Crystal & Space group & Functional & Result \\
\hline
Cu4Au4Zn & I4/mmm & r2SCAN & CIE L* 85; a* 5; b* 15; CIELAB chroma C* 16 \\
RuPdGa2 & P4/mmm & r2SCAN & absolute value of the nuclear quadrupole coupling constant of palladium 87.8 MHz; highest zero-field quadrupole resonance frequency of the Pd nuclei 26.3 MHz; electric field gradient Vzz at Ga 4.58 ×10²¹ V/m²; gallium electric field gradient (EFG) asymmetry parameter 0.50; absolute value of the nuclear quadrupole coupling constant of gallium 18.9 MHz; highest zero-field quadrupole resonance frequency of the Ga nuclei 9.86 MHz \\